| formula | symmetry | case | functional | remark | result |
|---|---|---|---|---|---|
| La3MgBi5(11-20) | P63/mcm, hexagonal | - | r²SCAN+rVV10 | - | surface energy 0.73 J/m² |
| Sc4HfN5 | Immm, orthorhombic | interstitial selenium | r2SCAN meta-GGA | with one N atom pushed out of its site, with the framework broken | binding energy of one added Se atom -6.55 eV |
| V2Mn4Al3 | I4/mmm, tetragonal | - | r2SCAN meta-GGA | - | density 5.39 g/cm³; energy above competing phases 85 meV/atom; cohesive energy 3.94 eV/atom; states at Fermi level 0.50 per eV per atom |
| Ru2Sn3 | I-42m, tetragonal | neutral tin-site vacancy | r2SCAN meta-GGA | - | change of the net moment by a vacancy 0.00 μB |
| Mg2CdSe3(110) | Cmc21, orthorhombic | - | r²SCAN+rVV10 | - | ionization potential 6.50 eV |
| Pt3Si2 | Cmcm, orthorhombic | - | r2SCAN meta-GGA | - | shear modulus 66 GPa; Young's modulus 179 GPa |
| Sc4AgAlSi4(310) | P4/m, tetragonal | - | r2SCAN meta-GGA | - | surface energy 1.46 J/m² |
| Ba2CaSb2 | P21/c, monoclinic | - | r²SCAN+rVV10 | - | volume 41.3 Å³ per atom |
| U2Re | C2/m | no spin | r2SCAN meta-GGA | - | density 20.10 g/cm³; cohesive energy 6.18 eV/atom; states at Fermi level 1.72 per eV per atom |
| Sm5Ir3(110) | P4/ncc, tetragonal | - | r2SCAN meta-GGA | - | surface energy 1.17 J/m² |
| ordered YSe0.5S0.5 | R3m, rhombohedral | - | GGA-PBEsol | - | calculated band gap 0.00 eV |
| ordered Mg0.25Cd0.5Zn0.25Te | I-4, tetragonal | - | r²SCAN+rVV10 | - | density 5.26 g/cm³; energy above competing phases 8 meV/atom; cohesive energy 2.66 eV/atom |
| LiGe3AsTe5 | R3m | - | optB86b-vdW | - | volume 26.5 Å³ per atom |
| InTaSe2 | P-6m2, hexagonal | neutral indium-site vacancy | r²SCAN+rVV10 | - | change of the net moment by a vacancy 0.00 μB |
| LaTa7O19 (lanthanum heptatantalate) | P-6c2, hexagonal | interstitial gallium | the study of a defect (r²SCAN, against HSE06's band edges) | - | defect's formation energy in mid-gap, under the growth that favours it -1.91 eV; interstitial's formation energy in mid-gap, from its element -1.91 eV |
| Ag2HgSiSe4(101) | I-42m, tetragonal | - | r2SCAN meta-GGA | - | surface energy 0.25 J/m² |
| M'-yttrium tantalate | - | lead substitutional on yttrium | r²SCAN, against HSE06's band edges | - | defect's donor level, below the conduction-band bottom 3.46 eV; defect's acceptor level, above the valence-band top 2.22 eV; defect's deepest level, from the nearer band edge 2.22 eV |
| mcbirneyite (copper(II) orthovanadate) | - | neutral vanadium-site vacancy, V-rich conditions | r²SCAN+U | - | formation energy 10.63 eV |
| Sc6GeTe5 | P-62m, hexagonal | - | r2SCAN meta-GGA | - | mean surface energy of the equilibrium shape 0.76 J/m²; share of the equilibrium shape on its main form of face 51 %; flatness of the equilibrium shape 1; elongation of the equilibrium shape 1.38; sphericity of the equilibrium shape 0.93; formation energy of a 5 nm particle -1.154 eV per atom |
| Sc4TiN4 | I4/m, tetragonal | - | r²SCAN+rVV10 | - | volume 12.2 Å³ per atom |
| CsCl-type LiAu | Pm-3m | - | r2SCAN meta-GGA | - | volume 14.8 Å³ per atom |
| ordered In0.5Al0.5O(0001) | R-3m, rhombohedral | - | r²SCAN+rVV10 | - | work function 3.93 eV |
| Zr2TcIn | Fm-3m | - | r2SCAN meta-GGA | - | formation energy -0.30 eV per atom |
| YMnIr | Imma, orthorhombic | - | r2SCAN meta-GGA | - | formation energy -0.67 eV per atom |
| Na4Mn2Si3O10 | C2/c | - | r²SCAN+U | - | shear modulus 37 GPa; Young's modulus 97 GPa |
| La4Mg3Al | R-3m, rhombohedral | - | r2SCAN meta-GGA | - | energy of the cheapest swap of two unlike atoms -0.05 eV |
| ScCuPb(10-11) | P63mc, hexagonal | - | r2SCAN meta-GGA | - | surface energy 1.34 J/m² |
| Y4S3 | Cmmm, orthorhombic | - | r2SCAN meta-GGA | - | net magnetic moment 0.00 μB per atom |
| Ti4O5 | I4/m | (130) surface | r2SCAN meta-GGA | - | work function 2.16 eV |
| V5Se2 | I4/mmm, tetragonal | - | r²SCAN+rVV10 | - | net magnetic moment 0.03 μB per atom |
| CrP4 | C2/c | no spin | r2SCAN meta-GGA | - | density 3.93 g/cm³; cohesive energy 3.69 eV/atom |
| ordered Mg0.5Cd0.5Te | P-4m2, tetragonal | - | r²SCANh | - | calculated least direct gap 2.50 eV; density 4.72 g/cm³; energy above competing phases 2 meV/atom |